| compound | symmetry | method | bulk modulus [GPa] |
|---|---|---|---|
| Cs2Te3 | Cmc21 | r2SCAN+rVV10 | 14 |
| Ge2Nb | Pnma | r²SCAN | 144 |